First-principles data

Q: What does r²SCAN+rVV10 give for rhombohedral CaPdO3 (R-3, No. 148)?
A: The calculated electronic band gap is 1.67 eV.

Task: estimate the DFT-r2SCAN result for LiCuTe (F-43m).
Answer: calculated electronic band gap 1.53 eV

Task: estimate the DFT-HSE06 result for monoclinic La2ZnZrO6 (P21/c, No. 14).
Answer: calculated electronic band gap 5.55 eV

Q: What does DFT-PBE give for cubic Ba3TlO (Pm-3m, No. 221)?
A: The calculated electronic band gap is 0.00 eV.

Task: estimate the DFT-PBE result for cubic Rb2AgFeF6 (Fm-3m, No. 225).
Answer: calculated electronic band gap 0.78 eV

Q: What does DFT-r2SCAN give for Sc2S3 (Fddd)?
A: The calculated electronic band gap is 1.38 eV.
In experiments on it, the band gap is 2.8 eV.

Q: What does DFT-HSE06 give for rhombohedral lanthanum gallium oxide?
A: The calculated electronic band gap is 5.49 eV.
Experimentally, LaGaO3 (orthorhombic perovskite, Pnma) has a band gap of 4.4 eV.

Q: What does DFT-r2SCAN give for ScRe2 (Fd-3m)?
A: The calculated electronic band gap is 0.00 eV.
Measurements on ScRe2 (MgZn2 type, P63/mmc) find a band gap of 0 eV (a metal, no gap).

Q: What does DFT-HSE06 give for monoclinic tin(IV) oxide (SnO2) (Cm, No. 8)?
A: The calculated electronic band gap is 2.06 eV.
When SnO2 (P42/mnm) is measured, the band gap is 3.6 eV (bulk).

Q: What does DFT-HSE06 give for rhombohedral scandium(III) bromide (ScBr3) (R-3, No. 148)?
A: The calculated electronic band gap is 4.25 eV.
In experiments on it, the optical gap is 3.5 eV (p to d band edge, approximate, optical absorption).

Task: estimate the DFT-HSE06 result for tetragonal NaCu2SbS4 (I-42m, No. 121).
Answer: calculated electronic band gap 1.39 eV

Task: estimate the evGW0 result for triclinic CaBeSiO4 (P1, No. 1).
Answer: calculated electronic band gap 8.86 eV